Simulation summary

| formula | space group | case | functional | remark | result |
|---|---|---|---|---|---|
| H₂* → 2 H* on Cp-precovered Ir(111) (2.5 Cp/nm²) | - | slab area 1.61 × 10⁻¹⁴ cm² per cell | r2SCAN+rVV10//rev-vdW-DF2 | not checked against measurements | reaction energy for separately adsorbed reactants and products -1.06 eV |
| TiB₂ | P6/mmm | vacancy-mediated migration of Sn, Ti-site species + V_Ti pair, chemical-potential range cut off by elemental precipitation or spontaneous vacancies, stability against other compounds not imposed | RPBE on r2SCAN geometries | the same calculation in r2SCAN missed its lab check; may not be converged with the cell's size; an upper bound; diffusion in real samples may be far faster | E_a for diffusion, equilibrium c_v, Ti-rich 9.84 eV; E_a for diffusion, equilibrium c_v, B-rich 6.73 eV |
| grain boundary diffusion of Al along the Σ5 (310)[001] symmetric tilt grain boundary in fcc Rh | - | - | RPBE | the same calculation in r2SCAN missed its lab check; may depend on the cell's width | E_a along [001], with any defect formation energy included 1.97 eV; change in diffusion activation energy from bulk to boundary (direction of lowest activation energy) -1.24 eV; E_a,gb(min) − E_a,bulk + ΔE_seg -1.39 eV |
| otherwise clean (101̄0)-oriented AlN surface | - | reaction GeH4(g) + NH2* → NH(GeH3)* + H2(g) (exchange with a surface group; the molecule's Ge atom gives one of its own H atoms to the leaving group, and takes the surface's) at a surface Al atom, neighbouring N capped by H, 1.23 nm² simulation cell | ωB97M-V//r2SCAN+rVV10 | not checked against measurements; the reference surface relaxed to a lower form; the surface rearranged as it relaxed | E_ads of the unreacted molecule (negative = bound) -0.56 eV; reaction energy from separated reactants to separated products 0.27 eV; reaction energy to the adsorbed product state, referenced to the separated reactants, before desorption -0.03 eV; energy cost of desorbing the gaseous product from the surface 0.29 eV |
| OH-terminated amorphous SiO₂ (4.1 OH nm⁻²) | - | reaction O-Si(NCO)3* + H2O → O-Si(NCO)2(OH)* + HNCO (co-reactant's ligand exchange; following O-H* + Si(NCO)4 → O-Si(NCO)3* + HNCO; the grafted Si is bonded to one O of the surface), simulation box cross-sectional area: 1.45 nm2 | transition-state theory on r2SCAN+rVV10 | this method missed its lab check on barriers; a higher saddle may lie on the way; one patch of a glass that a learned potential made | lg(r/s⁻¹) per vacant site for reaction from the gas phase at 100 °C and 1 Torr -0.8; lg(r/s⁻¹) per vacant site for reaction from the gas phase at 200 °C and 1 Torr -0.5; lg(r/s⁻¹) per vacant site for reaction from the gas phase at 300 °C and 1 Torr -0.3; lg(r/s⁻¹) per vacant site for reaction from the gas phase at 400 °C and 1 Torr -0.1; common logarithm of the rate coefficient in s⁻¹ for reaction from the adsorbed state at T = 100 °C 2.3; common logarithm of the rate coefficient in s⁻¹ for reaction from the adsorbed state at T = 200 °C 4.0 |
| one W atom coadsorbed with 0.25 monolayer of I on Cu(100) | - | - | PBEsol | not checked against measurements; it may sink or react before it hops; the added element's arrangement is assumed | activation energy for adatom hopping along the easiest direction 0.882 eV |
| Si(110):H (1 H per top Si) | - | etch step (*Si)(*SiH)2Si(CH3) + HCl(g) → (*Si)(*SiH)SiCl(CH3) + *SiH2 (HCl breaking the Si-Si chain bond), simulation box with 1.25 nm² in-plane area | transition-state theory on HSE06-D3(BJ)//r2SCAN+rVV10 with a CCSD(T) cluster correction | r2SCAN+rVV10 missed its lab check on barriers | log10 of the rate of passage through the TS in s⁻¹ per free site from the gas-phase reactant at 1 Torr and 25 °C -29.6; log10 of the rate of passage through the TS in s⁻¹ per free site from the gas-phase reactant at 1 Torr and 250 °C -15.8; log10 of the rate of passage through the TS in s⁻¹ per free site from the gas-phase reactant at 1 Torr and 600 °C -8.3; common logarithm of the rate coefficient in s⁻¹ for crossing the barrier from the adsorbed state at 25 °C -23.0 |
| interstitial Ni atom in phosphosilicate glass with P/Si ratio 1/8 | - | net charge +1, Fermi energy at midgap, cell average over ground-state sites | DD-PBE0 on r2SCAN geometries | not checked against measurements; the glass is a bond-switching model | E_sol vs. isolated Ni atom -2.67 eV |
| amorphous Ga-Zn oxide (Ga:Zn = 2:1) | - | O atom (bonded to 3 Ga at 1.79 to 2.02 Å), defect-free, quenched sample 6 | HSE06 on r2SCAN geometries | such values missed their lab check; a learned potential made the glass | electric quadrupole coupling constant C_Q of the O-17 nucleus 5.37 MHz |
| CH₃C(CH₃)NH/NiAl(100) (Al-terminated) | - | - | detailed balance with unit sticking on optB88-vdW//rev-vdW-DF2 | the same calculation in rev-vdW-DF2 missed its lab check on binding energies | desorption rate constant at 200 °C, log10(k/s⁻¹) -8.3; desorption rate constant at 300 °C, log10(k/s⁻¹) -3.6; desorption rate constant at 400 °C, log10(k/s⁻¹) -0.3 |
| cleavage by F⁻ with NH₄⁺ of the Si–N bond of Si(OSiH₃)(NH₂)₂–NHSiH₃, a silicon oxynitride cluster, in aqueous medium | - | explicit solvation by 3 extra waters, 1 molar etchant in preassociated form, associative channel | r2SCAN-D4/SMD//B3LYP-D4 | this method missed its lab check | ΔG(separated reactants → product complex) at 25 °C -44.5 kJ mol⁻¹ |
| NbN | P6̄m2 | vacancy-mediated migration of Zr, occupying the Nb lattice site, associated with a missing Nb atom | optB86b-vdW on r2SCAN geometries | not checked against measurements; activation energies built on it missed their lab check | E_m in the (001) plane 3.09 eV; E_m (3D), upper bound 3.24 eV; peak energy of the highest impurity–vacancy exchange step, measured from the most strongly bound impurity–vacancy pair 2.44 eV |